DFT results

PBEsol+D3(BJ) gives a neutral missing bismuth atom (v_Bi) in a sheet of bismuth(III) selenide (35-atom cell) (remark: doubtful) a vacuum work function of 5.99 eV.

WC gives a (010)-oriented surface of CdMgO₄Zn₂ (Amm2, no. 38) (3.9 Å film) a vacuum work function of 5.63 eV.

LDA gives the (111) surface of Ni (Fm-3m) (4.0 Å film) a vacuum work function of 5.31 eV. When it is measured, the work function is 5.2 eV ((111) face).

PBEsol gives a (100)-oriented surface of PdSSe (Pca2₁, no. 29) (11.4 Å film) a vacuum work function of 5.14 eV.

vdW-DF-cx predicts that a (100)-oriented surface of NiSi₂Ti (Pmn2₁, no. 31) (7.6 Å film) has a vacuum work function of 4.22 eV.

r²SCAN+rVV10 gives a (110)-oriented surface of FeMnNi (I4mm, no. 107) (5.2 Å film) a vacuum work function of 4.42 eV.

PBE gives a (101̄0)-oriented surface of ditantalum nitride (P3̄m1, no. 164) (13.4 Å film) a vacuum work function of 4.01 eV.

PBE gives a (112̄0)-oriented surface of AlInNSb (R3m, no. 160) (5.9 Å film) (remark: doubtful) a vacuum work function of 4.72 eV.